Calculations on Ag2Ga2Te3S [C2] with HSE06 yield an ion-clamped dielectric constant of 8.09, a n of 2.84, a Δn of 0.044, a reflectance in the transparent region below the gap of 0.230 and an α_e of 37.1 Å³ per formula unit. With r²SCAN+U and HSE06, we obtain for MnP2O8 [C2/c] an ion-clamped dielectric constant of 3.45, an ionic contribution to the dielectric constant of 3.75, a n of 1.86, a Δn of 0.215, a reflectance in the transparent region below the gap of 0.090 and an α_e of 14.6 Å³ per formula unit. Calculations on Ba2(BO3)Br [P-3m1] with r²SCAN yield an ion-clamped dielectric constant of 3.08, an ionic contribution to the dielectric constant of 5.72, a n of 1.75, a Δn of 0.043, a reflectance in the transparent region below the gap of 0.075 and an α_e of 14.3 Å³ per formula unit. With HSE06, we obtain for Li5BiO5 [C2/m] an ion-clamped dielectric constant of 3.38, a n of 1.84, a Δn of 0.073, a reflectance in the transparent region below the gap of 0.087 and an α_e of 12.2 Å³ per formula unit. Calculations on gittinsite (CaZrSi2O7) with HSE06 yield an ion-clamped dielectric constant of 3.05, a n of 1.75, a Δn of 0.041, a reflectance in the transparent region below the gap of 0.074 and an α_e of 13.2 Å³ per formula unit. Experiment gives it a refractive index of 1.736 (gittinsite, at 589 nm). Calculations on La3GaO6 [Cmc21] with r²SCAN yield an ion-clamped dielectric constant of 4.03, an ionic contribution to the dielectric constant of 13.3, a n of 2.01, a Δn of 0.024, a reflectance in the transparent region below the gap of 0.112 and an α_e of 18.9 Å³ per formula unit. Calculations on LiCoPO4 (lithium cobalt phosphate) [Pnma] with r²SCAN+U and HSE06 yield an ion-clamped dielectric constant of 2.93, an ionic contribution to the dielectric constant of 5.04, a n of 1.71, a Δn of 0.011, a reflectance in the transparent region below the gap of 0.069 and an α_e of 6.63 Å³ per formula unit. With r²SCAN, we obtain for LiInW2O8 [C2/c] an ion-clamped dielectric constant of 4.36, an ionic contribution to the dielectric constant of 10.4, a n of 2.09, a Δn of 0.153, a reflectance in the transparent region below the gap of 0.124 and an α_e of 17.5 Å³ per formula unit.